Calculated properties

a-Ga-Zn-O (cation ratio Ga:Zn = 5:1), Ga atom (bonded to 5 O at 1.87 to 2.00 Å), defect-free, quenched sample 4
functional: HSE06 on r²SCAN geometries
remark: such values missed their lab check; a learned potential made the glass; the sign means little, as η is near 1
gallium-71 quadrupolar coupling C_Q: -7.6 MHz